Computed values

amorphous In71Sn29 oxide was studied in r2SCAN+rVV10 (remark: a learned potential made the glass; this method failed its lab check; its conductivities tend to be low), where its vibrational thermal conductivity at 600 K in the Allen–Feldman model equals 0.909 W/(m K).

Within r2SCAN+rVV10, a-Ge28Sb19Se27Te26 (remark: a learned potential made the glass; this method failed its lab check; its conductivities tend to be low) is found to have a vibrational thermal conductivity at 600 K in the Allen–Feldman model of 0.164 W/(m K).

Within r2SCAN+rVV10, a-Ge8Si12Te80 (remark: a learned potential made the glass; this method failed its lab check; its conductivities tend to be low) is found to have a vibrational thermal conductivity at 600 K in the Allen–Feldman model of 0.119 W/(m K).

Within r2SCAN+rVV10, a-Se67Si33 (remark: a learned potential made the glass; this method failed its lab check; its conductivities tend to be low) is found to have a vibrational thermal conductivity at 100 K in the Allen–Feldman model of 0.129 W/(m K), a vibrational thermal conductivity at 150 K in the Allen–Feldman model of 0.147 W/(m K), a vibrational thermal conductivity at 200 K in the Allen–Feldman model of 0.158 W/(m K), a vibrational thermal conductivity at 250 K in the Allen–Feldman model of 0.165 W/(m K), a vibrational thermal conductivity at 400 K in the Allen–Feldman model of 0.175 W/(m K) and a vibrational thermal conductivity at 500 K in the Allen–Feldman model of 0.178 W/(m K).